Compound  Symmetry  Case  Method  Remark  VBM depth below vacuum [eV]  lab value
Al₂NP (11-20)  R3m, #160  8.6 Å thick film  PBE  -  5.09  -
scotlandite (lead(II) sulfite)  -  (010) surface plane, 10.8 Å thick film  LAK  -  6.39  -
scrutinyite-type stannic oxide (001)  -  10.6 Å thick film  PBE  -  7.29  SnO2 (P42/mnm): ionisation energy = 7.9 eV (valence band maximum relative to vacuum)
SnGe4Se2Te3  Cm  (010) surface, 8.2 Å film  HSE06@PBE  -  4.82  -
hexagonal cadmium telluride (11-20)  -  9.2 Å thick film  LDA  -  5.55  CdTe (phase not stated): ionisation energy = 5.78 eV (photothreshold)
ordered Si₀.₅Ge₀.₅ (100)  Pmma, #51  slab thickness 11.9 Å, H-passivated  HSE06@PBE  -  4.84  -
CdI2-type hafnium disulphide  -  free-standing 2D crystal, 4 monolayers  LDA  -  6.35  -
HfO2  -  (001) film, about 8 Å thick, with Si for the outermost Hf  PBE  -  7.25  -
Bi2O2Se  I4/mmm  (101) surface, 7.4 Å film  optB88-vdW  -  4.85  Bi2O2Se (I4/mmm): ionisation energy = 5.1 eV (n-type, valence band level)
ordered Hf₀.₅Ti₀.₅Se₂ (010)  Pc, #7  19.4 Å thick film  HSEsol  -  6.17  -
orthorhombic calcium chloride (010)  Pnnm, #58  12.8 Å thick film  HSE06@PBE  -  8.81  -
KAlF4  I-4m2  (100) surface, 14.6 Å film  PBE+D3(BJ)  -  8.79  -
ordered Sn₀.₅Ge₀.₅S₂  -  neutral missing S atom in a sheet, 24-atom simulation cell  HSE06@PBE  doubtful  6.55  -
Al₆SbP₂As₃ (10-10)  P31m, #157  6.0 Å thick film  HSE06@PBE  -  5.75  -
zinc-blende aluminum arsenide (110)  F-43m, #216  10.0 Å thick film  PBE  -  5.32  AlAs (F-43m): ionisation energy = 6 eV
cubic potassium antimonide (110)  Fm-3m, #225  5.9 Å thick film  PBEsol  -  2.26  K3Sb (phase not stated): ionisation energy = 2.6 eV (film, photoelectric threshold energy, photoemission threshold)
gold monobromide  P4₂/ncm, #138  free-standing 2D crystal, 5 monolayers  rSCAN  -  5.62  -
In₂GaAs₃ (11-20)  P3m1, #156  4.3 Å thick film  PBE  -  5.17  -
Cd2P3Cl  C2/c  (001) surface, 11.3 Å film  PBEsol  -  5.17  -
PtPdSe₂TeS  -  free-standing 2D crystal  r²SCAN  doubtful  5.45  -
Sb2OTe2  C2/m  sheet, 1 layer  PBE+D3(BJ)  -  4.54  -
ordered Hg₀.₅Zn₀.₅S (11-20)  R3m, #160  5.9 Å thick film  PBE  -  5.67  -
Pb₃Se₂Te (010)  P2₁/m, #11  8.8 Å thick film  HSE06@PBE  -  5.01  -
calcium iodide (001)  Pnnm, #58  11.4 Å thick film  r²SCAN  -  6.25  -
FeSiO3  C2/c  (001) surface, 7.5 Å film  PBE0  -  6.00  -
MnBi2Te4  R-3m  sheet, 1 layer  PBE+D3(BJ)  -  4.67  -
Zn₂CdS₃ (100)  Cmc2₁, #36  17.8 Å thick film  PBE  -  6.18  -
La₄Y₂O₉ (100)  C2/m, #12  13.5 Å thick film  r²SCAN  -  3.93  -
2H-SiC  P63mc  (10-10) surface, 5.4 Å film, hydrogen-capped  PBE  -  5.07  -
calcium manganate (100)  Pnma, #62  10.6 Å thick film  LDA  not the ground state  5.43  -
ordered Sn₀.₂₅Si₀.₂₅Ge₀.₅ (11-20)  P3m1, #156  slab thickness 4.1 Å, H-passivated  PBEsol  -  5.38  -
ordered Sn₀.₅Ge₀.₅ (10-10)  P6₃mc, #186  slab thickness 11.1 Å, H-passivated  LDA  -  4.47  -